Simulation summary

[DFT-PBEsol] Ti4NiAg (P4/mmm, No. 123): bulk modulus = 138 GPa
[DFT-PBEsol] ThSi2 (I4_1/amd, No. 141): bulk modulus = 116 GPa